Computed values

crystal	space group	case	theory	remark	electron mobility at 300 K (normal to the strained plane) [cm²/(V s)]	hole mobility at 300 K (mean over directions) [cm²/(V s)]	hole mobility at 300 K (in the strained plane, on average) [cm²/(V s)]	hole mobility at 300 K (normal to the strained plane) [cm²/(V s)]
germanium carbide (GeC)	R$\bar{3}$m, no. 166	(0001)-plane biaxial strain: +1.2%	PBEsol on HSE06 bands + SOC	doubtful	467.9	548.4	765.5	114.2